{"compound": "α-cristobalite SiO2(101) with 4.9 Q³ silanols/nm²", "system": "W atom (bonded to O and 4 F, and to O of the surface) of intact adsorbed WOF4, coverage 0.61 per nm²", "method": "PBEsol ΔSCF on r2SCAN+rVV10 geometries", "remark": "its lab check passed, but had no case like this; its calibration, in a metal, may not carry over; less sure, as electrons probably drifted into a level that the hole pulls down; functionals disagree widely; less sure for a transition metal in a compound", "core-level W 4f7/2 binding energy (from the vacuum level of the adsorbate-free surface, calibrated to one measured line) [eV]": 42.86}
{"compound": "orthorhombic Hf0.5Zr0.5O2 capacitor with W(001) electrodes", "system": "W atom (bonded to 2 O at 2.17 to 2.18 Å and 7 W at 2.75 to 3.25 Å; in the electrode's outer plane that the polarization points towards) in a stack", "method": "LAK ΔSCF on r2SCAN geometries", "remark": "atoms' shifts narrowly missed their lab check; one small model of the interface", "core-level W 4f7/2 binding energy (from the Fermi level, calibrated to one measured line) [eV]": 31.22, "core-level W 4f binding-energy shift (relative to the mean line inside the electrode) [eV]": 0.21}
{"compound": "bare W(110)", "system": "surface W atom (bonded to H and 10 W, and to Si of the adsorbate; level with the adsorbate-free surface's top heavy atom) beside reacted SiHMe3 (split into C3H9Si (on W) and H (on W)), coverage 0.88 per nm²", "method": "RPBE ΔSCF on r2SCAN+rVV10 geometries", "remark": "its lab check passed, but had no case like this; other products may be lower", "core-level W 4f7/2 binding energy (from the Fermi level, calibrated to one measured line) [eV]": 31.13, "core-level W 4f7/2 binding-energy shift (relative to the substrate's own line) [eV]": -0.26}
{"compound": "pristine Ru(0001)", "system": "W atom (in F3W; bonded to 3 F, and to 2 Ru of the surface) of the adsorbed product of the step WF4* → WF3* + F* (earlier: WF6 dissociates at its bond to F, then the fragment gives F to the face), coverage 0.99 per nm²", "method": "PBEsol ΔSCF on r2SCAN+rVV10 geometries", "remark": "its lab check passed, but had no case like this; its calibration, in a metal, may not carry over; the product may have lower forms; less sure for a transition metal in a compound", "core-level W 4f7/2 binding energy (from the Fermi level, calibrated to one measured line) [eV]": 32.45}
{"compound": "W(110)/a-Al2O3/W(110) MIM structure with 6.2 added oxygen atoms per nm²", "system": "W atom (bonded to 1 O at 2.27 Å, 8 W at 2.60 to 3.40 Å and 1 Al at 2.73 Å; in the electrode's outer plane) in a stack", "method": "r2SCAN ΔSCF", "remark": "atoms' shifts narrowly missed their lab check; one small model of the interface; the stack has a lower, rebuilt form", "core-level W 4f7/2 binding energy (from the Fermi level, calibrated to one measured line) [eV]": 30.92, "core-level W 4f binding-energy shift (relative to the mean line inside the electrode) [eV]": -0.19}
{"compound": "amorphous HfO2 on single-layer WSe2", "system": "mean line of the regular W atoms inside the monolayer WSe2 in a stack", "method": "r2SCAN ΔSCF on HSE06+D3(BJ) geometries", "remark": "one small model of the interface", "core-level W 4f7/2 binding energy (from the valence band maximum of monolayer WSe2, calibrated to one measured line) [eV]": 31.52}
{"compound": "W(110)/a-HfO2/W(110) MIM structure with 6.2 added oxygen atoms per nm²", "system": "W atom (bonded to 2 O at 2.14 to 2.23 Å and 6 W at 2.60 to 3.35 Å; in the electrode's outer plane) in a stack", "method": "LAK ΔSCF on r2SCAN geometries", "remark": "atoms' shifts narrowly missed their lab check; one small model of the interface; the stack has a lower, rebuilt form", "core-level W 4f7/2 binding energy (from the Fermi level, calibrated to one measured line) [eV]": 31.50, "core-level W 4f binding-energy shift (relative to the mean line inside the electrode) [eV]": 0.35}
{"compound": "RuAl(110) (clean surface)", "system": "W atom (in Cl3W; bonded to 3 Cl, and to 2 Ru and 2 Al of the surface) of reacted WCl5 (split into Cl3W (on Al and Ru) and 2 × Cl (on Al and Ru)), coverage 1.00 per nm²", "method": "PBEsol ΔSCF on r2SCAN+rVV10 geometries", "remark": "its lab check passed, but had no case like this; its calibration, in a metal, may not carry over; other products may be lower; less sure for a transition metal in a compound", "core-level W 4f7/2 binding energy (from the Fermi level, calibrated to one measured line) [eV]": 32.52}
{"compound": "bare (0001) face of beta-Si3N4", "system": "W atom (in F4W; bonded to 4 F, and to N of the surface) of reacted WF6 (split into F4W (on N and Si) and 2 × F (on Si)), coverage 0.67 per nm²", "method": "r2SCAN ΔSCF on r2SCAN+rVV10 geometries", "remark": "its lab check passed, but had no case like this; the surface is metastable, as it has a lower form; its calibration, in a metal, may not carry over; other products may be lower; less sure, as electrons probably drifted into a level that the hole pulls down; functionals disagree widely; less sure for a transition metal in a compound", "core-level W 4f7/2 binding energy (from the vacuum level of the adsorbate-free surface, calibrated to one measured line) [eV]": 41.53}
{"compound": "W(110)/a-SiO2/W(110) MIM structure with 1.8 added oxygen atoms per nm²", "system": "W atom (bonded to 1 O at 1.91 Å and 10 W at 2.70 to 3.30 Å; in the electrode's outer plane) in a stack", "method": "r2SCAN ΔSCF", "remark": "atoms' shifts narrowly missed their lab check; one small model of the interface; the stack has a lower, rebuilt form", "core-level W 4f7/2 binding energy (from the Fermi level, calibrated to one measured line) [eV]": 31.56, "core-level W 4f binding-energy shift (relative to the mean line inside the electrode) [eV]": 0.45}